The (100) facet of TlInF₃ in #139 (thickness t = 8.6 Å) was studied in vdW-DF2 (remark: doubtful: it includes the strain energy of another functional's geometry), where its surface energy equals 0.41 J/m2.
Within GGA-PBEsol, the (100) facet of Fe₃S in #82 (thickness t = 8.9 Å) is found to have a surface energy of 1.56 J/m2.
Within GGA-PBEsol, the (110) facet of Mg₃TiNi₄ in #123 (thickness t = 6.3 Å) is found to have a surface energy of 1.54 J/m2.
Within SCAN+rVV10, the (11-20) surface of HgGe2S2 in R-3m (3.6 Å film) (remark: doubtful: it includes the strain energy of another functional's geometry) is found to have a surface energy of 0.43 J/m2.